| compound | symmetry | case | theory | remark | result |
|---|---|---|---|---|---|
| ScSeS | C2/m | - | HSE | - | minimum nearest-neighbour distance 2.358 angstrom |
| AlB3P2As2 | P3m1 | neutral As vacancy (3-fold site), 32-atom cell | r²SCAN | - | mean outward relaxation of the nearest neighbours around the defect 0.857 angstrom; largest host-atom relaxation distance 0.866 angstrom |
| ordered In₀.₅Ga₀.₅As₀.₃₇₅Sb₀.₆₂₅ | Pmm2 | Sn substitutional on Sb (Sn_Sb) (site 2 of 5), 1 out of 10 | HSE | doubtful | net spin magnetic moment per cell 0.500 μ_B; maximum spin magnetic moment on a single atom 0.092 μ_B |
| (101̄0) intermetallic La₃RhPt₂Sn₃ surface | P6̄2m | 13.1 Å slab | r²SCAN | - | density of states within about 0.2 eV of the Fermi energy 0.421 states/eV per atom |
| MnGeS₄ | C2/m | - | r²SCAN+rVV10 | - | average spacing between neighboring layers 5.692 angstrom |
| lead cadmium sulfide (Pb₂CdS₃) | P3̄m1 | Te substitutional on S (Te_S) (next to 3 Cd and 3 Pb), 1 out of 27 | PET-OMat-S (machine-learned potential) | - | substitution energy 0.55 eV |
| intermetallic Fe₂NiPt₄In | Fmmm | - | r²SCAN+rVV10 | - | magnetic moment 1.04 μB per atom |
| strontium zinc germanide (SrZn₂Ge₂) | P4/nmm | (100) surface plane, 6.5 Å slab | r²SCAN | doubtful | density of states within about 0.2 eV of the Fermi energy 0.414 states/eV per atom |
| ordered Hf₂.₅Ti₀.₅MoN₄ | P2/m | - | r²SCAN | - | density of states within about 0.4 eV of the Fermi energy 0.415 states/eV per atom |
| Sb3AsS6 | - | sheet | r²SCAN | doubtful: it relaxed to a cell whose proportions differ from the given one's by over 8% | calculated largest spacing between adjacent energy levels near the Fermi level 1.267 eV; calculated occupied-unoccupied gap 1.267 eV |
| ordered Hg₀.₆Zn₀.₄Te | C2 | Ag substitutional on Hg (Ag_Hg) (site 2 of 2), 1 out of 9 | r²SCAN | - | cell length a 14.17 angstrom; b lattice parameter 6.343 angstrom; unit-cell parameter c 10.02 angstrom; avg. dopant–NN distance (4 neighbors) 2.766 angstrom; change in cell volume per atom -0.967 % |
| lutetium silver telluride (LuAgTe₂) | P3̄m1 | (112̄0) surface plane, 10.6 Å slab | r²SCAN | - | electron affinity (EA) 4.06 eV |